Computed values

r²SCAN+rVV10 gives acetone adsorbed on bare C54-TiSi2(001) (coverage 0.64 per nm², intact) (remark: the thin slab distorts; the surface is metastable, as it has a lower form) a shortest bond from adsorbate O to surface Ti of 2.22 Å, a shortest bond from adsorbate H to surface Ti of 2.15 Å, a shortest bond from adsorbate C to surface Si of 2.00 Å, a shortest bond from adsorbate O to surface Si of 1.80 Å, a largest C-O bond length change upon adsorption of 0.259 Å and a largest C-H bond length change upon adsorption of 0.023 Å.